Task: estimate the r2SCAN shifted to the HSE06 gap result for Zn4B6O12S (space group I-43m).
Answer: static refractive index n(0) 1.77, high-frequency dielectric constant ε∞ 3.12, real part of the complex refractive index at 589 nm 1.79, V-number 62, optical absorption edge at 1 μm⁻¹ (direct transitions only) 6.55 eV and calculated E_onset − Eg 0.01 eV

Task: estimate the r2SCAN+rVV10 shifted to the HSE06 gap result for Na3Ce2AgSe6 (space group C2/m).
Answer: static refractive index n(0) 2.76, high-frequency dielectric constant ε∞ 7.62, real part of the complex refractive index at 589 nm 1.92, optical anisotropy Δn in the long-wavelength limit 0.394, 589 nm birefringence 1.187 and optical absorption edge at 1 μm⁻¹ (direct transitions only) 1.61 eV

Q: What does r2SCAN shifted to the HSE06 gap give for CaAgAlF6 (space group P-31c)?
A: The static refractive index n(0) is 1.45, the high-frequency dielectric constant ε∞ is 2.11, the real part of the complex refractive index at 589 nm is 1.46, the optical anisotropy Δn in the long-wavelength limit is 0.019, the 589 nm birefringence is 0.020 and the V-number is 87.

Q: What does r2SCAN shifted to the HSE06 gap give for In3TaO7 (space group P-1)?
A: The static refractive index n(0) is 2.11, the high-frequency dielectric constant ε∞ is 4.43, the real part of the complex refractive index at 589 nm is 2.17, the optical anisotropy Δn in the long-wavelength limit is 0.092, the 589 nm birefringence is 0.102 and the V-number is 23.

Q: What does r2SCAN+U shifted to the HSE06 gap give for CsCeCl4 (space group Cmcm)?
A: The static refractive index n(0) is 1.55, the high-frequency dielectric constant ε∞ is 2.40, the real part of the complex refractive index at 589 nm is 1.56, the optical anisotropy Δn in the long-wavelength limit is 0.017, the 589 nm birefringence is 0.018 and the V-number is 56.

Task: estimate the r2SCAN+U shifted to the HSE06 gap result for ScInMo2O8 (space group P-3m1).
Answer: static refractive index n(0) 2.00, high-frequency dielectric constant ε∞ 3.99, real part of the complex refractive index at 589 nm 2.07, optical anisotropy Δn in the long-wavelength limit 0.017, 589 nm birefringence 0.007 and V-number 20

Task: estimate the r2SCAN+rVV10 shifted to the HSE06 gap result for lutetium oxide bromide (space group P4/nmm).
Answer: static refractive index n(0) 2.01, high-frequency dielectric constant ε∞ 4.05, real part of the complex refractive index at 589 nm 2.05, optical anisotropy Δn in the long-wavelength limit 0.103, 589 nm birefringence 0.111 and V-number 39

Task: estimate the r2SCAN+rVV10 shifted to the HSE06 gap result for K6YbBr8 (space group Fm-3m).
Answer: static refractive index n(0) 1.57, high-frequency dielectric constant ε∞ 2.46, real part of the complex refractive index at 589 nm 1.59, V-number 32, optical absorption edge at 1 μm⁻¹ (direct transitions only) 3.91 eV and calculated E_onset − Eg 1.12 eV

Task: estimate the r2SCAN shifted to the HSE06 gap + SOC result for TlBi(SO4)2 (space group R-3).
Answer: static refractive index n(0) 1.85, high-frequency dielectric constant ε∞ 3.43, real part of the complex refractive index at 589 nm 1.89, optical anisotropy Δn in the long-wavelength limit 0.016, 589 nm birefringence 0.017 and V-number 27

Q: What does r2SCAN+rVV10 shifted to the HSE06 gap give for C9H21P (space group P-1)?
A: The static refractive index n(0) is 1.63, the high-frequency dielectric constant ε∞ is 2.66, the real part of the complex refractive index at 589 nm is 1.65, the optical anisotropy Δn in the long-wavelength limit is 0.024, the 589 nm birefringence is 0.026 and the V-number is 49.

Q: What does r2SCAN+U shifted to the HSE06 gap give for CuCo2O4 (space group I41/amd)?
A: The static refractive index n(0) is 2.46, the high-frequency dielectric constant ε∞ is 6.06, the real part of the complex refractive index at 589 nm is 2.63, the optical anisotropy Δn in the long-wavelength limit is 0.039, the 589 nm birefringence is 0.052 and the optical absorption edge at 1 μm⁻¹ (direct transitions only) is 2.61 eV.

Q: What does r2SCAN+rVV10 shifted to the HSE06 gap give for Cs3Ca2PaS6 (space group C2/m)?
A: The static refractive index n(0) is 2.10, the high-frequency dielectric constant ε∞ is 4.40, the real part of the complex refractive index at 589 nm is 2.18, the optical anisotropy Δn in the long-wavelength limit is 0.024, the 589 nm birefringence is 0.032 and the V-number is 16.

Q: What does r2SCAN+U shifted to the HSE06 gap give for Hg3MoSe2F6 (space group P-1)?
A: The static refractive index n(0) is 2.18, the high-frequency dielectric constant ε∞ is 4.77, the real part of the complex refractive index at 589 nm is 2.32, the optical anisotropy Δn in the long-wavelength limit is 0.273, the 589 nm birefringence is 0.338 and the optical absorption edge at 1 μm⁻¹ (direct transitions only) is 2.71 eV.

Q: What does r2SCAN+U shifted to the HSE06 gap give for molybdenum(III) fluoride (space group R-3c)?
A: The static refractive index n(0) is 1.64, the high-frequency dielectric constant ε∞ is 2.70, the real part of the complex refractive index at 589 nm is 1.67, the optical anisotropy Δn in the long-wavelength limit is 0.021, the 589 nm birefringence is 0.024 and the V-number is 37.

Task: estimate the r2SCAN shifted to the HSE06 gap result for TlBa2BiO6 (space group C2/m).
Answer: static refractive index n(0) 2.56, high-frequency dielectric constant ε∞ 6.53, real part of the complex refractive index at 589 nm 2.37, optical anisotropy Δn in the long-wavelength limit 0.061, 589 nm birefringence 0.080 and optical absorption edge at 1 μm⁻¹ (direct transitions only) 1.16 eV

Q: What does r2SCAN+rVV10 shifted to the HSE06 gap give for C21H15FO2 (space group P21)?
A: The static refractive index n(0) is 1.80, the high-frequency dielectric constant ε∞ is 3.24, the real part of the complex refractive index at 589 nm is 1.85, the optical anisotropy Δn in the long-wavelength limit is 0.138, the 589 nm birefringence is 0.161 and the V-number is 19.